Relaxed structures from a DFT study of C on Si's site near the interface of SiO2 on 4H-SiC(1-100)

They can include metastable forms and reference structures, such as a clean host or a free molecule. Learned potentials proposed many of the starting structures, and made any amorphous part.

A periodic cell (C81H4O69Si111, charge -2), relaxed in r2SCAN:
265
Lattice="12.3112 0 0 0 10.0772 0 -0.1149 0.7693 25.09" pbc="T T T"
Si 7.632 5.143 0.199
Si 4.534 5.258 0.176
C 7.76 7.048 0.203
C 1.496 7.17 0.226
C 4.607 7.173 0.156
H 3.036 10.023 0.162
Si 1.483 5.278 0.315
Si 10.749 5.126 0.351
C 10.744 7.019 0.359
Si 6.095 2.679 1.137
Si 3.029 2.772 1.133
C 9.16 4.529 1.135
C 6.075 4.561 1.051
Si 3.06 7.755 1.128
Si 6.168 7.758 1.057
Si 12.295 2.641 1.161
Si 9.189 2.687 1.23
C 12.303 4.525 1.168
C 3.038 4.663 1.179
Si 9.216 7.748 1.191
Si 12.283 7.751 1.174
C 3.045 9.625 1.186
C 6.169 9.643 1.151
C 9.196 9.645 1.169
C 12.238 9.629 1.186
Si 1.501 0.188 2.04
Si 4.594 0.195 2.018
C 1.527 2.082 2.036
C 4.552 2.093 2.008
Si 7.667 0.181 2.084
Si 10.725 0.177 2.093
C 7.633 2.079 2.069
C 10.745 2.072 2.076
C 6.154 7.113 2.848
Si 6.118 5.216 2.869
Si 9.181 5.212 2.914
Si 12.29 5.201 2.942
Si 3.047 5.251 2.943
C 3.058 7.136 2.909
C 9.214 7.105 2.94
C 12.291 7.099 2.929
Si 1.51 2.712 3.828
Si 4.569 2.711 3.804
Si 7.648 2.709 3.838
Si 10.74 2.705 3.84
C 1.515 4.599 3.834
C 4.588 4.602 3.802
C 7.646 4.594 3.797
C 10.733 4.592 3.815
Si 1.517 7.747 3.814
Si 7.67 7.736 3.803
Si 10.754 7.733 3.826
Si 4.607 7.754 3.775
C 1.502 9.635 3.813
C 4.596 9.64 3.795
C 7.67 9.624 3.837
C 10.739 9.62 3.846
Si 3.05 0.189 4.694
Si 6.123 0.191 4.702
Si 9.206 0.187 4.728
Si 12.281 0.19 4.719
C 3.04 2.083 4.703
C 6.105 2.083 4.693
C 9.197 2.082 4.718
C 12.276 2.086 4.714
Si 1.508 5.223 5.612
Si 4.588 5.235 5.585
Si 7.66 5.223 5.582
Si 10.741 5.233 5.599
C 1.517 7.122 5.595
C 4.602 7.129 5.56
C 7.673 7.12 5.579
C 10.753 7.122 5.597
Si 3.03 2.719 6.472
Si 6.119 2.716 6.46
Si 9.199 2.718 6.49
Si 12.276 2.72 6.485
C 3.054 4.606 6.493
C 6.12 4.601 6.464
C 9.207 4.603 6.48
C 12.271 4.605 6.498
Si -0.025 7.754 6.491
Si 3.062 7.754 6.471
Si 6.137 7.757 6.462
Si 9.213 7.756 6.479
C -0.026 9.641 6.49
C 3.049 9.641 6.471
C 6.131 9.643 6.471
C 9.215 9.642 6.495
C 4.578 2.093 7.336
Si 4.587 10.273 7.345
C 1.49 2.091 7.372
C 7.655 2.09 7.359
C 10.743 2.102 7.402
Si 1.509 10.272 7.369
Si 7.672 10.273 7.36
Si 10.752 10.279 7.385
Si 6.117 5.244 8.226
C 6.147 7.133 8.233
Si 3.061 5.243 8.271
Si 9.221 5.247 8.252
Si 12.261 5.247 8.275
C -0.03 7.134 8.277
C 3.064 7.134 8.259
C 9.22 7.137 8.256
Si 1.485 2.718 9.137
Si 4.584 2.729 9.09
Si 7.658 2.727 9.12
C 7.658 4.616 9.094
Si 1.518 7.765 9.136
Si 4.623 7.754 9.121
Si 7.68 7.772 9.123
C 4.599 9.637 9.117
C 7.685 9.654 9.136
Si 10.749 2.736 9.19
C 1.491 4.609 9.155
C 4.607 4.613 9.169
C 10.732 4.623 9.216
Si 10.742 7.772 9.161
C 1.51 9.648 9.155
C 10.766 9.66 9.169
C 3.045 2.07 9.931
C 6.103 2.094 9.962
C 9.19 2.105 10.023
Si 3.063 10.254 10.01
Si 6.134 10.291 9.982
Si 9.219 10.301 10.027
C -0.018 2.122 10.123
Si -0.009 10.296 10.079
Si 7.649 5.263 10.832
Si 1.481 5.26 10.917
C 4.661 7.135 10.917
C 1.522 7.151 10.926
C 7.685 7.161 10.915
Si 4.643 5.238 10.975
Si 10.721 5.277 11.014
C 10.725 7.172 10.979
Si 3.042 2.731 11.622
Si 6.057 2.71 11.702
Si 9.209 2.716 11.786
C 3.028 4.619 11.757
C 9.122 4.595 11.779
Si 3.112 7.728 11.765
Si -0.023 7.79 11.802
Si 6.171 7.832 11.79
Si 9.187 7.843 11.832
C 3.087 9.597 11.802
C 6.141 9.703 11.753
C 9.232 9.717 11.814
Si -0.014 2.778 11.936
C 6.209 4.585 11.857
C -0.049 4.676 11.949
C -0.001 9.65 11.881
C 4.52 2.125 12.617
C 7.601 2.15 12.618
Si 7.657 10.369 12.625
C 1.619 2.077 12.673
C 10.73 2.104 12.721
Si 1.581 10.254 12.687
Si 4.604 10.307 12.653
Si 10.771 10.307 12.753
O 8.699 4.966 13.163
O 3.255 6.964 13.232
O 12.233 7.136 13.318
Si 2.964 5.374 13.45
O 6.38 7.52 13.428
Si 7.151 4.471 13.504
O 8.987 7.583 13.473
Si 0.065 5.541 13.629
H 10.65 2.478 13.751
O 7.302 2.863 13.886
O 2.141 2.546 13.985
Si 3.782 2.832 14.145
H 4.659 9.859 14.065
O 1.544 5.28 14.228
Si 7.661 8.138 14.246
O 1.754 9.77 14.238
O 7.631 9.765 14.152
O 3.991 4.47 14.341
O 10.845 9.804 14.32
O 6.627 5.157 14.853
O 11.358 5.162 14.855
O 4.272 2.228 15.546
O 2.906 7.833 15.736
Si 1.827 9.068 15.68
O 7.655 7.866 15.842
Si 11.227 9.471 15.849
O 0.291 8.602 16.003
Si 11.261 4.773 16.417
Si 6.226 5.251 16.397
O 10.87 3.23 16.599
O 5.264 6.546 16.568
O 9.98 8.738 16.572
O 11.483 0.746 16.663
Si 4.086 7.628 16.848
O 2.341 10.156 16.786
Si 4.245 2.981 16.979
O 7.786 5.245 17.042
O 5.559 3.943 17.072
O 2.976 3.986 17.148
O 10.01 5.674 17.066
Si 8.494 8.457 17.112
O 4.701 9.13 17.135
O 0.365 5.035 17.205
C 8.794 5.922 17.437
Si 11.66 2.1 17.465
O 0.914 2.522 17.531
Si 1.501 3.999 17.821
Si 3.642 10.235 17.768
O 4.186 1.683 17.974
O 7.743 9.595 17.971
O 8.593 7.059 18.06
O 3.281 7.169 18.179
O 11.175 2.011 18.974
O 8.831 3.881 19.052
O 3.255 9.624 19.228
O 1.74 4.273 19.39
Si 3.328 8.022 19.562
O 9.597 9.612 19.571
Si 8.009 10.044 19.57
O 7.809 1.515 20.002
O 4.764 7.67 20.189
Si 8.566 3.056 20.329
O 11.654 8.021 20.343
O 2.036 7.593 20.4
O 7.04 9.041 20.449
Si 11.292 2.035 20.588
Si 10.67 9.269 20.732
Si 1.181 4.26 20.914
O 11.596 10.569 21.023
O 0.19 2.997 21.089
O 0.406 5.675 21.112
Si 0.601 7.282 21.076
Si 6.086 7.88 21.1
O 9.892 2.517 21.181
O 6.849 6.466 21.266
O 7.859 4.018 21.533
O 9.655 8.938 21.937
O 2.442 4.088 21.952
Si 7.817 5.499 22.172
O 9.207 6.39 22.323
O 5.486 8.246 22.548
O 0.634 7.889 22.558
Si 9.346 7.844 23.057
O 2.946 8.944 23.099
Si 2.747 4.483 23.498
Si 1.415 8.779 23.641
Si 4.484 8.889 23.617
O 4.095 5.4 23.746
O 7.337 5.407 23.738
O 0.776 10.292 23.678
O 4.994 10.451 23.709
O 7.653 0.887 23.852
O 10.502 0.852 23.883
O 1.463 5.404 23.899
O 7.98 8.218 23.892
H 10.683 5.481 24.028
O 10.635 8.086 24.023
Si 6.177 1.096 24.548
Si 11.987 1.025 24.565
Si 9.077 1.196 24.593
O 2.86 3.239 24.572
O 5.95 2.704 24.746
O -0.088 2.644 24.766
O 9.088 2.816 24.816

A periodic cell (C81H4O69Si111, charge +1, net moment 1 μB), relaxed in r2SCAN:
265
Lattice="12.3112 0 0 0 10.0772 0 -0.1149 0.7693 25.09" pbc="T T T"
Si 7.637 5.126 0.231
Si 4.536 5.24 0.181
C 7.76 7.033 0.21
C 1.497 7.154 0.227
C 4.605 7.153 0.17
H 3.045 10.005 0.165
Si 1.491 5.264 0.312
Si 10.757 5.116 0.358
C 10.744 7.006 0.363
Si 6.104 2.658 1.131
Si 3.038 2.755 1.142
C 6.079 4.545 1.072
Si 3.06 7.739 1.127
Si 6.167 7.741 1.058
Si -0.002 2.629 1.157
Si 9.2 2.673 1.228
C 0.001 4.514 1.176
C 9.17 4.517 1.154
C 3.042 4.649 1.191
Si 9.221 7.736 1.191
Si 12.288 7.738 1.168
C 3.054 9.609 1.19
C 6.177 9.625 1.153
C 9.206 9.632 1.174
C 12.249 9.616 1.188
Si 1.511 0.176 2.037
Si 4.604 0.182 2.014
C 1.536 2.068 2.039
C 4.564 2.079 2.012
Si 7.676 0.169 2.08
Si 10.738 0.167 2.09
C 7.644 2.064 2.063
C 10.759 2.061 2.074
Si 3.055 5.238 2.949
Si 6.118 5.2 2.883
Si 9.197 5.199 2.926
Si 12.296 5.189 2.946
C 3.061 7.125 2.918
C 6.158 7.1 2.859
C 9.219 7.096 2.948
C 12.295 7.09 2.935
Si 1.523 2.698 3.817
Si 4.583 2.7 3.798
Si 7.663 2.696 3.822
Si 10.757 2.695 3.832
C 1.522 4.588 3.846
C 4.593 4.59 3.813
C 7.657 4.584 3.807
C 10.745 4.582 3.824
Si 1.522 7.739 3.817
Si 4.612 7.743 3.778
Si 7.676 7.727 3.807
Si 10.761 7.724 3.829
C 1.512 9.626 3.819
C 4.605 9.63 3.799
C 7.679 9.614 3.842
C 10.75 9.612 3.85
Si -0.018 0.181 4.716
Si 3.059 0.18 4.69
Si 6.134 0.182 4.697
Si 9.216 0.178 4.723
C -0.016 2.078 4.715
C 3.055 2.076 4.702
C 6.124 2.076 4.69
C 9.213 2.075 4.714
Si 1.518 5.228 5.614
Si 4.599 5.228 5.582
Si 7.673 5.226 5.584
Si 10.755 5.226 5.597
C 1.521 7.122 5.606
C 4.607 7.124 5.571
C 7.681 7.119 5.59
C 10.762 7.117 5.609
Si -0.021 2.713 6.483
Si 3.054 2.711 6.468
Si 6.136 2.71 6.451
Si 9.223 2.712 6.482
C -0.024 4.603 6.508
C 3.064 4.602 6.501
C 6.131 4.597 6.465
C 9.221 4.601 6.483
Si -0.017 7.749 6.499
Si 3.068 7.748 6.472
Si 9.223 7.75 6.482
Si 6.144 7.751 6.462
C -0.016 9.636 6.497
C 3.057 9.636 6.475
C 6.139 9.638 6.474
C 9.226 9.637 6.497
C 4.599 2.088 7.327
C 7.676 2.09 7.346
Si 4.596 10.27 7.344
C 1.512 2.091 7.366
C 10.764 2.099 7.395
Si 1.52 10.273 7.369
Si 7.681 10.274 7.352
Si 10.764 10.277 7.385
Si 6.138 5.241 8.225
C 6.154 7.132 8.239
Si -0.028 5.243 8.287
Si 3.069 5.24 8.28
Si 9.229 5.245 8.256
C -0.02 7.135 8.296
C 3.071 7.133 8.266
C 9.229 7.138 8.267
Si 1.504 2.718 9.129
Si 4.608 2.725 9.072
Si 7.679 2.728 9.104
C 7.674 4.615 9.089
Si 4.628 7.753 9.125
Si 7.689 7.77 9.132
C 4.6 9.636 9.12
C 7.688 9.654 9.126
Si 10.768 2.735 9.177
C 1.515 4.609 9.174
C 4.623 4.614 9.172
C 10.75 4.628 9.216
Si 1.531 7.763 9.153
Si 10.747 7.771 9.184
C 1.517 9.65 9.158
C 10.772 9.659 9.169
C 3.072 2.073 9.926
C 6.124 2.095 9.951
C 9.209 2.103 10.007
Si 3.07 10.251 10.013
Si 6.138 10.29 9.969
Si 9.223 10.297 10.016
C 0.003 2.126 10.113
Si -0.008 10.297 10.073
Si 7.674 5.268 10.823
Si 1.508 5.268 10.936
C 4.666 7.144 10.918
C 1.542 7.155 10.947
C 7.692 7.162 10.919
Si 4.683 5.254 10.971
Si 10.747 5.293 11.018
C 10.731 7.183 11.01
Si 3.063 2.73 11.613
Si 6.1 2.71 11.692
C 6.147 9.711 11.735
Si 9.23 2.724 11.767
C 3.085 4.615 11.786
C 6.239 4.58 11.846
C 9.151 4.6 11.756
Si 3.128 7.738 11.78
Si -0.01 7.801 11.822
Si 6.177 7.837 11.785
C 3.076 9.606 11.825
C 9.222 9.725 11.801
Si -0.001 2.798 11.923
Si 9.177 7.85 11.868
C -0.005 9.666 11.874
C -0.018 4.692 11.957
C 1.633 2.108 12.646
C 4.549 2.121 12.597
C 7.629 2.157 12.612
Si 4.617 10.292 12.648
Si 7.661 10.371 12.632
C 10.748 2.131 12.692
Si 1.558 10.28 12.705
Si 10.753 10.339 12.726
O 8.754 4.982 13.141
O 3.327 6.971 13.258
O -0.008 7.152 13.337
Si 3.008 5.395 13.447
O 6.328 7.53 13.413
Si 7.222 4.477 13.484
O 8.922 7.604 13.499
Si 0.12 5.554 13.646
H 10.658 2.497 13.725
O 7.339 2.872 13.874
O 2.157 2.603 13.956
Si 3.792 2.706 14.133
O 7.579 9.777 14.146
H 4.658 9.853 14.059
O 1.619 5.266 14.225
Si 7.585 8.147 14.282
O 1.631 9.889 14.278
O 10.747 9.865 14.276
O 4.1 4.46 14.456
O 6.628 5.184 14.799
O 11.456 5.174 14.875
O 4.214 2.048 15.512
Si 5.298 5.044 15.653
Si 1.585 9.213 15.741
O 2.48 7.859 15.761
O 7.461 7.901 15.864
Si 10.994 9.685 15.855
O 4.715 6.461 16.047
O 0.052 8.849 16.101
Si 11.439 4.978 16.485
O 9.715 8.991 16.507
O 11.197 1.034 16.553
Si 3.761 7.578 16.709
O 10.817 3.539 16.82
O 5.39 3.908 16.792
O 8.524 5.222 16.768
O 2.238 10.237 16.838
Si 4.21 2.784 16.965
O 4.517 9.011 16.965
O 2.925 3.732 17.148
Si 8.331 8.466 17.126
O 0.613 5.067 17.155
O 10.534 6.144 17.225
C 9.188 6.069 17.283
Si 11.467 2.25 17.537
O 0.74 2.514 17.741
Si 3.592 10.13 17.747
Si 1.51 3.926 17.895
O 4.279 1.522 17.97
O 8.685 7.107 17.99
O 3.234 7.041 18.136
O 7.559 9.538 18.07
O 10.871 2.046 19.011
O 3.261 9.487 19.195
O 8.548 3.724 19.258
O 1.812 4.252 19.44
Si 3.306 7.883 19.53
O 9.537 9.52 19.568
Si 7.943 9.881 19.645
O 7.762 1.36 20.169
O 4.735 7.523 20.169
O 11.629 7.935 20.346
O 2.014 7.489 20.382
O 7.01 8.899 20.547
Si 11.251 1.973 20.592
Si 8.468 2.797 20.61
Si 10.65 9.186 20.702
Si 1.18 4.204 20.933
O 11.581 10.501 20.934
O 0.158 2.944 21.019
O 0.379 5.602 21.146
Si 0.584 7.21 21.081
Si 6.018 7.737 21.124
O 9.878 2.421 21.32
O 6.786 6.324 21.298
O 7.837 3.945 21.605
O 9.654 8.907 21.938
O 2.417 4.006 21.988
Si 7.793 5.462 22.232
O 9.174 6.356 22.328
O 0.634 7.852 22.55
O 5.422 8.116 22.563
Si 9.333 7.819 23.059
O 2.94 8.931 23.108
Si 2.75 4.442 23.514
Si 1.408 8.754 23.629
Si 4.473 8.847 23.619
O 0.769 10.268 23.669
O 5.033 10.393 23.689
O 7.67 0.877 23.848
O 7.345 5.346 23.789
O 4.101 5.359 23.764
O 10.512 0.833 23.887
O 1.473 5.377 23.908
O 7.961 8.181 23.894
H 10.684 5.454 24.04
O 10.62 8.06 24.026
Si 6.187 1.068 24.54
Si 11.999 1.01 24.561
Si 9.091 1.184 24.595
O 2.866 3.206 24.594
O 5.952 2.677 24.744
O -0.077 2.631 24.765
O 9.102 2.806 24.814

A periodic cell (C81H4O69Si111, charge -1, net moment 1 μB), relaxed in r2SCAN:
265
Lattice="12.3112 0 0 0 10.0772 0 -0.1149 0.7693 25.09" pbc="T T T"
Si 7.643 5.163 0.122
Si 4.54 5.287 0.15
C 4.622 7.204 0.133
C 7.779 7.068 0.17
C 1.507 7.192 0.226
H 3.047 10.042 0.164
Si 10.763 5.147 0.33
Si 1.49 5.301 0.303
C 10.761 7.041 0.351
C 6.094 4.583 1.007
Si 6.183 7.777 1.036
Si 6.109 2.704 1.127
Si 3.039 2.793 1.102
C 9.164 4.545 1.096
Si 3.073 7.772 1.12
C 6.182 9.663 1.148
Si 9.197 2.704 1.216
Si 12.303 2.658 1.152
C 0.001 4.542 1.158
C 3.049 4.684 1.161
Si 9.227 7.758 1.179
Si 12.296 7.768 1.174
C 3.055 9.64 1.187
C 12.245 9.646 1.183
C 9.202 9.656 1.168
Si 1.511 0.203 2.035
Si 4.605 0.211 2.014
C 1.54 2.096 2.019
C 4.562 2.111 1.99
Si 7.677 0.196 2.084
Si 10.733 0.191 2.09
C 7.644 2.095 2.062
C 10.752 2.087 2.065
Si 6.133 5.228 2.844
C 6.166 7.125 2.831
Si -0.014 5.209 2.935
Si 9.187 5.219 2.891
Si 3.059 5.259 2.931
C -0.01 7.108 2.929
C 3.071 7.145 2.902
C 9.223 7.113 2.928
Si 1.523 2.716 3.814
Si 4.581 2.718 3.791
Si 7.66 2.715 3.829
Si 10.749 2.71 3.831
C 1.525 4.604 3.826
C 4.603 4.608 3.785
C 7.656 4.6 3.783
C 10.737 4.598 3.802
Si 7.679 7.74 3.795
Si 10.762 7.737 3.823
Si 1.528 7.753 3.812
Si 4.619 7.759 3.769
C 1.512 9.641 3.811
C 4.607 9.647 3.793
C 7.68 9.629 3.836
C 10.746 9.626 3.844
Si -0.021 0.191 4.716
Si 3.06 0.191 4.692
Si 6.135 0.193 4.702
Si 9.214 0.188 4.729
C 3.054 2.087 4.694
C 6.117 2.085 4.685
C 9.207 2.084 4.714
C 12.288 2.088 4.704
Si 1.517 5.223 5.607
Si 4.601 5.232 5.574
Si 7.669 5.223 5.574
Si 10.746 5.229 5.59
C 1.526 7.122 5.594
C 4.612 7.128 5.557
C 7.681 7.119 5.574
C 10.759 7.119 5.594
Si -0.027 2.714 6.48
Si 3.046 2.713 6.467
Si 6.132 2.71 6.456
Si 9.211 2.711 6.488
C 3.065 4.601 6.488
C 6.13 4.596 6.459
C 9.213 4.598 6.477
C 12.277 4.6 6.491
Si -0.019 7.746 6.489
Si 3.072 7.746 6.472
Si 6.146 7.749 6.462
Si 9.219 7.747 6.479
C -0.021 9.635 6.49
C 3.058 9.636 6.473
C 6.141 9.636 6.474
C 9.222 9.635 6.498
C 4.593 2.083 7.331
C 1.501 2.083 7.362
C 7.667 2.082 7.359
C 10.754 2.092 7.399
Si 1.516 10.265 7.37
Si 4.6 10.263 7.351
Si 7.68 10.265 7.369
Si 10.759 10.27 7.391
Si 6.128 5.228 8.229
C 6.155 7.119 8.235
Si 3.067 5.227 8.275
Si 9.221 5.232 8.256
Si 12.267 5.23 8.274
C -0.025 7.121 8.275
C 3.073 7.121 8.262
C 9.223 7.123 8.257
Si 1.492 2.701 9.132
Si 4.599 2.709 9.088
Si 7.669 2.709 9.127
C 7.664 4.597 9.102
Si 1.522 7.746 9.143
Si 4.632 7.735 9.134
Si 7.686 7.751 9.138
C 4.609 9.62 9.123
C 7.691 9.635 9.147
Si 10.756 2.716 9.192
C 1.496 4.591 9.15
C 4.617 4.595 9.173
C 10.735 4.605 9.214
Si 10.744 7.751 9.168
C 1.512 9.632 9.155
C 10.767 9.64 9.175
C 3.056 2.051 9.921
C 6.115 2.072 9.972
C 9.2 2.081 10.033
Si 3.071 10.232 10.006
Si 6.142 10.265 10.001
Si 9.226 10.276 10.049
C -0.011 2.1 10.119
Si -0.012 10.273 10.085
Si 1.484 5.235 10.918
Si 7.654 5.233 10.851
C 1.524 7.127 10.928
C 4.672 7.112 10.93
C 7.692 7.133 10.927
Si 4.652 5.216 10.988
Si 10.723 5.252 11.02
C 10.728 7.147 10.98
Si 3.043 2.705 11.616
Si 6.073 2.679 11.723
Si 9.214 2.679 11.808
C 3.031 4.593 11.755
C 9.126 4.558 11.791
Si 3.114 7.702 11.768
Si -0.022 7.759 11.809
Si 6.185 7.796 11.824
Si 9.194 7.813 11.849
C 3.088 9.572 11.792
C 6.149 9.67 11.776
C 9.233 9.689 11.842
Si -0.012 2.751 11.936
C -0.046 4.647 11.944
C 6.216 4.555 11.881
C -0.006 9.623 11.889
C 4.522 2.095 12.607
C 1.622 2.052 12.659
C 7.606 2.108 12.654
C 10.741 2.072 12.738
Si 1.583 10.226 12.68
Si 4.601 10.279 12.658
Si 7.66 10.315 12.687
Si 10.774 10.271 12.801
O 8.708 4.928 13.172
O 3.254 6.939 13.233
O 12.23 7.102 13.318
Si 2.965 5.348 13.454
O 6.412 7.46 13.454
O 9.015 7.532 13.48
Si 7.163 4.448 13.552
Si 0.057 5.504 13.635
H 10.67 2.467 13.76
O 7.307 2.831 13.909
O 2.137 2.524 13.965
Si 3.778 2.804 14.13
H 4.637 9.827 14.068
O 1.543 5.251 14.223
O 1.757 9.724 14.215
O 7.639 9.674 14.201
O 4.005 4.439 14.323
Si 7.7 8.041 14.309
O 10.837 9.76 14.372
O 11.333 5.098 14.819
O 6.697 5.116 14.928
O 4.234 2.179 15.527
O 2.933 7.813 15.743
Si 1.837 9.024 15.658
O 7.739 7.688 15.891
Si 11.233 9.335 15.89
O 0.325 8.511 15.973
O 10.889 3.067 16.447
Si 11.139 4.667 16.369
Si 6.214 5.231 16.459
O 5.265 6.555 16.564
O 10.069 8.498 16.628
O 2.312 10.153 16.734
O 11.472 0.577 16.783
Si 4.146 2.987 16.931
O 9.785 5.409 16.901
Si 4.108 7.64 16.865
O 5.432 3.941 17.047
O 2.87 3.992 17.029
O 4.682 9.167 17.14
O 0.228 4.947 17.201
Si 8.603 8.137 17.216
Si 11.679 2.018 17.401
O 7.553 5.107 17.369
O 0.92 2.455 17.523
Si 3.593 10.269 17.73
Si 1.432 3.977 17.767
C 8.764 5.461 17.861
O 4.098 1.722 17.96
O 7.887 9.426 17.958
O 3.318 7.205 18.218
O 8.696 6.827 18.268
O 11.135 2.134 18.904
O 9.066 4.545 18.913
O 3.174 9.701 19.194
O 1.745 4.315 19.317
Si 8.081 10.238 19.404
O 7.963 1.871 19.536
Si 3.363 8.124 19.557
O 9.651 9.867 19.598
Si 8.59 3.397 20.061
O 4.853 7.919 20.132
O 11.749 8.27 20.335
O 7.048 9.451 20.437
Si 11.283 2.24 20.507
O 2.122 7.681 20.462
Si 1.201 4.392 20.84
Si 10.7 9.455 20.753
O 9.891 2.947 20.922
O 0.182 3.155 21.043
O 0.415 5.809 20.997
Si 0.642 7.413 21.049
Si 6.152 8.193 21.048
O 11.505 0.747 21.101
O 7.787 4.319 21.18
O 6.977 6.806 21.193
O 2.443 4.2 21.898
O 9.689 9.016 21.921
Si 7.831 5.715 22.058
O 9.281 6.465 22.282
O 5.529 8.43 22.514
O 0.639 7.919 22.567
Si 9.403 7.915 23.039
O 2.95 8.983 23.098
Si 2.744 4.534 23.462
O 7.352 5.479 23.616
Si 1.422 8.808 23.645
Si 4.486 8.962 23.609
O 4.094 5.445 23.718
O 0.779 10.319 23.675
O 4.952 10.535 23.743
O 7.65 0.904 23.846
O 10.499 0.877 23.88
O 1.456 5.439 23.883
O 8.025 8.26 23.869
H 10.707 5.513 24.004
O 10.677 8.137 24.021
O 2.864 3.282 24.534
Si 11.989 1.046 24.559
Si 6.18 1.132 24.552
Si 9.074 1.207 24.596
O 5.978 2.742 24.734
O -0.088 2.665 24.757
O 9.084 2.829 24.804
